Calculated properties

formula	space group	functional	total magnetic moment per atom [Bohr magnetons per atom]
Bi5MnCe3	P6_3/mcm, #193	r²SCAN	0.76